Simulation summary

| formula | symmetry | system | functional | remark | result |
|---|---|---|---|---|---|
| 2H-AlN | - | substitutional boron impurity at the aluminum site adjacent to a hydrogen interstitial defect, M_tot = 0 μ_B at q = +1, M_tot = 1 μ_B at q = 0 | HISS | one charge is never the lowest (negative U); this method missed its lab check | transition level above valence band (+1/0) 4.92 eV; transition level below conduction band (+1/0) 1.70 eV |
| amorphous gallium zinc oxide with an atomic Ga:Zn ratio of 5:1 | - | 15 non-hydroxyl O atoms (those within 4 Å of the defect) at interstitial H (charge -1; as a hydroxyl; nearest metals Zn at 2.3 Å, Ga at 2.3 Å, Ga at 2.4 Å, Ga at 2.7 Å and Ga at 3.0 Å) | r²SCAN | not checked against measurements; a learned potential made the glass; metals trap two of the electrons; includes a lasting rearrangement of the glass; without the cell's charged background, about 0.2 eV higher per unit of positive charge | mean initial-state O 1s binding-energy shift (relative to the same atoms without the defect) -0.04 eV |
| wurtzite GaN | P6₃mc | substitutional phosphorus impurity at the nitrogen site adjacent to a hydrogen interstitial defect, total magnetic moment 1 μB for q = 0 and 0 μB for q = -1, metastable configuration at q = -1 | DD-r2SCAN + one-dimensional multiphonon theory with HSE06 coupling | one charge is never the lowest (negative U); such values missed their lab check badly, and real capture can be far faster | direct multiphonon capture cross-section at 300 K (electron capture at charge 0) 1.1e-14 cm² |
| Sb-doped 2H-WSe₂ (P63/mmc) with 2.08% of Se sites substituted (6.7×10²⁰ cm⁻³) | - | layered bulk, neutral dopants in a periodic supercell, undoped r2SCAN+rVV10 lattice parameters, without SOC | LAK on r2SCAN+rVV10 geometries | the same calculation in HSE06 missed its lab check | theoretical change in the band gap on doping (between the host-like band edges) -0.050 eV |
| otherwise pristine AlAs(110) surface | - | reaction Cl* + H* → HCl(g) (recombinative desorption) at two bonded surface atoms (Al-Cl and As-H), 1.36 nm² supercell | HSE06-D3(BJ)//r2SCAN+rVV10 | its k-points omit Γ, so the gap may be too wide | lowest unoccupied level of the slab (after the step, with any gaseous product gone, relative to vacuum) -3.80 eV |
| gas-phase dissociation CoCp(C2Me2)(CO)⁺ → Co(C2Me2)(CO)⁺ + Cp | - | C2Me2: 2-butyne | ωB97M-V//ωB97X-D3(BJ) | not checked against measurements; the double hybrid and the other functionals disagree | dissociation energy at 0 K 2.68 eV |
| Si DB (back bonds: 2 Ge, 1 Si) near the HfO₂/SiO₂/Si₀.₇₅Ge₀.₂₅(001) interface (Si₀.₇₅Ge₀.₂₅ pseudomorphic to Si) | - | 0.6 Å into the Si0.75Ge0.25 from interface 4, the lower (001) face of Si0.75Ge0.25 against SiO2, total charge 0, reaction: Si-H + H2O → Si-OH + H2 | r2SCAN+rVV10 + transition-state theory with a kT/h prefactor | one path at one site in one model; not checked against measurements | log10 of the zero-point-corrected forward rate per second (at 125 °C) -4.8; log10 of the zero-point-corrected forward rate per second (at 400 °C) 2.7; log10 of the zero-point-corrected reverse rate per second (at 125 °C) -8.8; log10 of the zero-point-corrected reverse rate per second (at 400 °C) 0.3 |
| surfaceward diffusion of S at RhSi(011) with the MnP structure (Si termination) | - | b < a < c, 1.3 × 10¹⁴ cm⁻² S, initial state the most stable site at 2.15–4.3 Å, final state the most stable site up to 2.15 Å deep | r2SCAN+rVV10 on rescaled rev-vdW-DF2 geometries | not checked against measurements; a whole plane shifted sideways, so it may depend on the slab's size; a lower route may have been missed; the saddle leads to a state with a displaced host atom | overall barrier (without zero-point energy) 1.78 eV |
| w-Al₀.₆₇Sc₀.₃₃N(0001) capacitor (W(110) electrodes, shorted, V = 0) | - | 8 cation planes thick, ordered alloy with zigzag chains of the rarer cation, bcc W strained to fit the film, abrupt single-domain model, with 1 N added for each outermost cation at its top interface, polarized toward the top interface | RPBE on r2SCAN+rVV10 geometries | not checked against measurements; includes any change in the interface's reconstruction | energy change from the stoichiometric interface (relative to N2 at 0 K, uncorrected) -1.22 eV per N added |
| gaseous Ga(NH2)3 | - | name: triamidogallium | binary-encounter-Bethe (BEB) theory on G0W0 levels//ωB97X-D3(BJ) | not checked against measurements | electron energy at the peak of the ionization cross section 80 eV |
| adsorbed SiH₂I₂ on Si-terminated Mo₅Si₃(110) | - | - | rev-vdW-DF2 | this method missed its lab check; some starts fell apart, so it may be short-lived | adsorption energy (negative if bound) -2.07 eV; formation energy (against HI(g), SiH4(g) and H2(g)) -3.40 eV |
| monoclinic HfO2 | P21/c | C on O's site next to In on Hf's site, charge 0, spin 1/2, on the O site with 3 Hf at a mean 2.08 Å, about C1 symmetry, nucleus: O with 4 Hf at 2.12 to 2.26 Å, 2.64 Å from the atom with the most spin | HSE06 | - | principal ¹⁷O hyperfine value (smallest in size) -8.26 MHz; principal ¹⁷O hyperfine value (middle in size) -8.40 MHz; principal ¹⁷O hyperfine value (largest in size) -17.7 MHz; core-polarization part of the isotropic ¹⁷O hyperfine coupling 2.21 MHz |
| monoclinic Ga₂O₃ | - | substitutional beryllium impurity at the gallium site adjacent to a substitutional calcium impurity at the gallium site, charge -1, spin 1/2, on the Ga site with 4 O at a mean 1.84 Å and the Ga site with 6 O at a mean 2.00 Å, about C1 symmetry, nucleus: Ga with 6 O at 1.92 to 2.08 Å, 4.0 Å from the atom with the most spin | DD-PBE0 on HSE06 geometries | the isotropic part lacks core polarization | isotropic ⁶⁹Ga hyperfine coupling a -10.2 MHz; axial ⁶⁹Ga hyperfine coupling b (A∥ = a + 2b) 0.66 MHz |
| zinc-blende ZnS | F4̄3m | V_Zn-mediated Si_Zn diffusion, path: the lowest for long-range travel, charge 0 | r²SCAN | not checked against measurements | migration barrier 2.25 eV; migration volume (positive if pressure raises the barrier) -7.2 Å³; slope of the migration barrier with tensile biaxial strain in the (001) plane (minimum over orientations) -54 meV/%; slope of the migration barrier with tensile biaxial strain in the (001) plane (maximum over orientations) 145 meV/%; slope of the migration barrier with tensile strain under uniaxial stress along [110] (minimum over orientations) -32 meV/%; slope of the migration barrier with tensile strain under uniaxial stress along [110] (maximum over orientations) 78 meV/% |
| amorphous indium gallium oxide with an atomic In:Ga ratio of 2:1 | - | O atom (of a hydroxyl; neighbours Ga at 1.91 Å (which has 4 O), Ga at 1.95 Å (5 O); H at 1.016 Å; 1.02 Å from the defect) at interstitial H (charge +1; as a hydroxyl; nearest metals Ga at 2.3 Å, Ga at 2.5 Å, In at 2.7 Å, In at 3.1 Å and In at 3.3 Å), broadening width 1 eV, energies corrected to reproduce the experimental peak in ZnO | r2SCAN with half a core hole | not checked against measurements; a learned potential made the glass; includes a lasting rearrangement of the glass | peak cross-section of the O K-edge absorption (1st of 2 peaks) 0.74 Mb; peak cross-section of the O K-edge absorption (2nd of 2 peaks) 1.29 Mb |
| amorphous 10:1:1 indium-gallium-zinc oxide | - | O atom (of those within 4 Å) whose 1s level changes most at an O vacancy holding one H (charge -1; with two electrons trapped on metals) | LAK on r2SCAN geometries | such values missed their lab check; a learned potential made the glass; most sites may ionize in a larger cell; some sites aren't minima in HSE06; some sites include a lasting rearrangement of the glass; most sites are probably less stable than at charge +1 | size of the quadrupole coupling C_Q of ¹⁷O (mean over the 4 sites where it's bonded to 3 In) 4.32 MHz; size of the quadrupole coupling C_Q of ¹⁷O (mean over the 3 sites where it's bonded to 3 In and 1 Zn) 1.98 MHz; size of the quadrupole coupling C_Q of ¹⁷O (mean over the 3 sites where it's bonded to 4 In) 2.45 MHz |
| amorphous 3:2:1 indium-gallium-zinc oxide | - | Zn atom (bonded to 4 O; 3.39 Å from the defect) at an O vacancy holding one H (charge -1; as H on metal; the missing O was bonded to 2 In and 1 Ga; nearest metals In at 1.9 Å, In at 2.1 Å, Ga at 2.4 Å, Ga at 3.3 Å and Ga at 3.4 Å) | r²SCAN | such values missed their lab check; a learned potential made the glass; it may ionize in a larger cell; metals trap two of the electrons, and in HSE06 such forms are almost never as stable as charge +1 | quadrupole coupling C_Q of ⁶⁷Zn 7.6 MHz; field-gradient asymmetry η 0.28 |
| amorphous indium gallium oxide with an atomic In:Ga ratio of 3:1 | - | O atom (bonded to 2 In and 2 Ga; 2.77 Å from the defect) at an O vacancy holding one H (charge +1; as H on metal; the missing O was bonded to 3 In; nearest metals In at 2.2 Å, In at 2.5 Å, In at 2.6 Å, In at 2.8 Å and Ga at 3.0 Å) | r²SCAN | such values missed their lab check; a learned potential made the glass | quadrupole coupling C_Q of ¹⁷O 3.35 MHz; field-gradient asymmetry η 0.39 |
| an extra Si atom in amorphous Pd80Si20 | - | relaxed from the largest voids, mean over sites | PBEsol on r2SCAN geometries | not checked against measurements; a learned potential made the glass; some hops end in hardly any well | solution energy at the easiest hop's saddle (against bulk Si) -0.80 eV |
| Mg impurity in the Σ = 7 (0001) twist grain boundary of hcp ruthenium | - | dopant on Ru site, 2.26 dopant atoms/nm² | r²SCAN | - | shortest Mg-Ru distance 2.60 Å; Bader charge of the Mg solute 1.59 e; expansion normal to the boundary, relative to the clean one 0.04 Å |
| O4 Si1 Zr1 | I4₁/amd | oxygen monovacancy, M_tot = 1 μ_B at q = +1, M_tot = 0 μ_B at q = 0 | HSE06 + one-dimensional multiphonon theory | one charge is never the lowest (negative U); other routes probably dominate; such values missed their lab check badly, and real capture can be far faster | direct multiphonon capture cross-section at 150 K (hole capture at charge 0) 1.4e-24 cm²; direct multiphonon capture cross-section at 450 K (hole capture at charge 0) 3e-23 cm²; direct multiphonon capture coefficient at 300 K (hole capture at charge 0) 3.6e-17 cm³/s; activation energy of the capture cross-section near 300 K (hole capture at charge 0) 0.09 eV |
| OH-terminated α-cristobalite SiO₂(101) with 4.9 OH nm⁻² as single silanols | - | reaction O-GeCl3* + H2O → O-GeCl2(OH)* + HCl (co-reactant's ligand exchange; following O-H* + GeCl4 → O-GeCl3* + HCl; the grafted Ge is bonded to one O of the surface), 1.63 nm² supercell | HSE06-D3(BJ)//r2SCAN+rVV10 with a CCSD(T) cluster correction | r2SCAN+rVV10 missed its lab check on barriers | activation barrier (from the adsorbed state) 1.12 eV; transition-state energy (relative to the separated reactants) 0.39 eV; reverse barrier (from the adsorbed products) 0.77 eV |
| amorphous 1:1:2 indium-gallium-zinc oxide | - | O atom (of a hydroxyl; neighbours Zn at 2.04 Å (which has 5 O), Ga at 2.10 Å (5 O), Zn at 2.15 Å (5 O); H at 0.973 Å; 0.97 Å from the defect) at interstitial H (charge -1; as a hydroxyl; nearest metals Zn at 2.5 Å, Ga at 2.5 Å, Zn at 2.6 Å, Ga at 2.7 Å and Zn at 2.8 Å) | LAK ΔSCF on r2SCAN geometries | a learned potential made the glass; metals trap two of the electrons, and in HSE06 such forms are almost never as stable as charge +1; includes a lasting rearrangement of the glass; without the cell's charged background, about 0.2 eV higher per unit of positive charge | core-level O 1s binding-energy shift (relative to its element's mean in the defect-free film) 0.74 eV |
| the reaction SiH4* → SiH3* + H* on Mo(321) precovered with 10.8 F per nm² | - | 1.11 nm² cell | r2SCAN+rVV10//rev-vdW-DF2 | not checked against measurements; the layer rearranges into a higher form than its reference, and a lower one may exist; an adsorbed state may be short-lived; it may split as it lands | reaction energy (each species adsorbed separately) -0.33 eV |